formula & space group & theory & electronic density of states at the Fermi level N(E$_{F}$) [per eV per atom] \\
\hline
Sc$_{6}$Ni$_{13}$Ga$_{4}$ & #229 & r2SCAN & 0.46 \\
BaSc(AsO$_{4}$)$_{2}$ & #12 & r2SCAN & 0.36 \\
La$_{2}$Co$_{3}$ & #64 & r2SCAN & 0.69 \\
ordered NbW$_{1.5}$Mo$_{0.5}$ & #65 & r2SCAN & 0.44 \\
MnTi$_{4}$S$_{8}$ & #164 & r2SCAN+rVV10 & 0.26 \\
Zr$_{2}$FeCu & #225 & r2SCAN & 0.74 \\
ordered Hf$_{0.75}$Ti$_{0.25}$ & #44 & r2SCAN & 0.72 \\
TaNb$_{6}$Rh$_{2}$ & #12 & r2SCAN & 0.72 \\
Cu$_{3}$Rh$_{3}$Se$_{8}$ & #166 & r2SCAN & 0.80 \\
Sr$_{2}$GaSn$_{3}$ & #25 & r2SCAN & 0.37 \\
La$_{4}$NBrCl$_{4}$ & #12 & r2SCAN+rVV10 & 0.076 \\
MgCu$_{2}$Zn$_{4}$ & #139 & r2SCAN & 0.30 \\
La$_{2}$Ag$_{6}$Zn$_{3}$ & #189 & r2SCAN & 0.57 \\
Sr2YIrO6 & P21/c & r2SCAN & 0.32 \\
Sc4AuZn3 & P4/mmm & r2SCAN & 0.69 \\
SrBi$_{2}$ & #11 & r2SCAN+rVV10 & 0.23 \\